DFT results

zincite (ZnO), point defect Os_Zn, charge +1, spin 3/2, about Cs symmetry, nucleus: Zn with 4 O at 1.92 to 2.07 Å, 2.96 Å from the atom with the most spin, mean of 2 alike
functional: HSE
remark: the ground state is unsure; the isotropic part lacks core polarization
⁶⁷Zn A-tensor principal value closest to zero: 4.05 MHz
principal component of A(⁶⁷Zn) with the second-largest absolute value: 4.22 MHz
⁶⁷Zn HFC tensor eigenvalue of greatest magnitude: 4.64 MHz